Computed values

compound  symmetry  case  theory  remark  result
RhTeS$_2$  R$\bar{3}$m, rhombohedral  (11$\bar{2}$0) facet, film thickness 10.6 Å  BEEF-vdW  -  workfunction 4.90 eV
HfRh$_3$Ge$_2$  P6$_3$/mmc, hexagonal  (10$\bar{1}$0) facet, film thickness 7.3 Å  PBEsol  -  N(E) within ~0.2 eV of E$_F$ 0.609 states/eV per atom
Sc$_8$TiC$_6$  P1, triclinic  close dopant pair  PBEsol  -  N(E) within ~0.4 eV of E$_F$ 0.673 states/eV per atom
Ti$_2$InN  R$\bar{3}$m, rhombohedral  aluminum-on-indium substitution, 1-in-7 replacement  PET-OMat-S (machine-learned potential)  -  substitution energy E$_{sub}$ -0.16 eV
palladium phosphide sulfide (PdPS)  Pbcn, orthorhombic  freestanding sheet, 2-layer  LDA  -  ionization potential (IP) 5.98 eV
Ta8Pd  I4/mmm  (100) surface, 9.6 Å film  HISS  -  workfunction 3.73 eV
NiPdPt$_6$Ge$_4$  Pm, monoclinic  -  PBEsol  doubtful: it relaxed to a cell whose proportions differ from the given one's by over 8%  cell volume per atom 15.0 Å³ per atom
GdCoC  P4$_2$/mmc, tetragonal  yttrium-on-gadolinium substitution, Y doping level: 12.5%  HSE06  -  N(E) within ~0.4 eV of E$_F$ 0.321 states/eV per atom; spin polarisation in the vicinity of the Fermi level -37.01 %; M$_{tot}$ per cell 64.41 Bohr magnetons; maximum local spin moment 6.978 Bohr magnetons
Ta2WMoSe8  P1  As substituting for Se (site 7 of 8), 1 in 16  HSE06  doubtful: the cells may differ in a second way, such as a distortion that only some of them made, so their differences needn't come from the stated change  N(E) within ~0.4 eV of E$_F$ 0.287 states/eV per atom
Zr$_3$TaS$_8$  R$\bar{3}$m, rhombohedral  bismuth-on-tantalum substitution, 1-in-4 replacement  r2SCAN+D3(BJ)  -  substitution energy E$_{sub}$ 2.19 eV
Ti8C2N3  C2/m  neutral N vacancy (site 2 of 2), 26-atom cell, from the pure elements  PET-MAD-S 1.6 (machine-learned potential)  -  defect formation enthalpy ΔH$_f$ 5.01 eV
Y6C2N  C2/m  neutral C vacancy, 36-atom cell, from the pure elements  HSE06  doubtful: it includes the strain energy of another functional's geometry  defect formation enthalpy ΔH$_f$ 1.82 eV